Calculated properties

With MACE-MPA-0 (machine-learned potential), we obtain for cubic MnRhCoGa (F-43m) (remark: without LO-TO splitting) a top optical phonon of 213 cm⁻¹.
With MS1, we obtain for a two-dimensional structure of rhombohedral magnesium iodide (MgI2) (R-3m) (thickness 1 layer) an ionization potential of 6.67 eV.
With DFT-PBEsol, we obtain for Ca2PtO4 (Pbam) a volume of 12.4 Å³ per atom.
Calculations on a neutral Sr vacancy in orthorhombic strontium thioaluminate (SrAl2S4) (Cccm) (28-atom simulation cell) with DFT (r2SCAN) yield a net spin moment of the cell of 2 μB and a largest spin moment on one atom of 0.488 μB.
With OFR2, we obtain for rhombohedral CdSnAsSb (R3m) a density of states within about 0.4 eV of the Fermi level of 0.104 states/eV per atom.
With hybrid DFT (HSE06), we obtain for the (010) surface of monoclinic CuP4 (P2_1/c) (film 7.3 angstroms in thickness) a density of states within about 0.2 eV of the Fermi level of 0.220 states/eV per atom.
Calculations on the (110) surface of tetragonal RhPtCu4 (P4/mmm) (film 7.7 angstroms in thickness) with TM yield a computed band gap of 0.00 eV.
Calculations on Hf3TiRu2 (Amm2) with MS0 yield a density of states within about 0.4 eV of the Fermi level of 0.939 states/eV per atom.